Calculated properties

Calculations on TbPm2K3S6 [C2/m] with r²SCAN+rVV10 yield a nearest-neighbour bond length d(Tb–S) of 2.78 Å, a nearest-neighbour bond length d(Pm–S) of 2.83 Å and a nearest-neighbour bond length d(K–S) of 3.17 Å.